compound, system, method, result
third transition state in the aqueous oxidation of the Ge-Si bond of Ge(OH)2F-SiH3 (a cluster model of SiGe) by peracetic acid, "3 further explicit waters, etchant at 1 mol/L, multistep oxidation; at this point: Ge-O forms, Ge-Si breaks, O-O breaks and H transfer", B3LYP-D4/C-PCM, Ge–Si_LG distance (LG: leaving group) 2.555 angstrom; imaginary-mode frequency νi (magnitude) 158 cm^-1; bond-forming Ge–O distance 2.663 angstrom; forming bond–leaving group bond angle 42 °
second transition state in the aqueous oxidation of the Ge-Si bond of GeH3-SiH3 (a cluster model of SiGe) by H2O2 with NH3, "3 further explicit waters, etchant at 1 mol/L, its parts already together, multistep oxidation; at this point: Ge-O forms, Ge-Si breaks, O-O breaks and H transfer", B3LYP-D4/C-PCM, Ge–Si_LG distance (LG: leaving group) 2.575 angstrom; imaginary-mode frequency νi (magnitude) 374 cm^-1; bond-forming Ge–O distance 2.699 angstrom; forming bond–leaving group bond angle 39 °
the first intermediate in the aqueous oxidation of the Ge-Si bond of GeH2(SiH3)-SiH3 (a cluster model of SiGe) by HO2⁻, "4 further explicit waters, etchant at 1 mol/L, multistep oxidation; at this point: with the bond whole", B3LYP-D4/C-PCM, Ge–Si_LG distance (LG: leaving group) 2.420 angstrom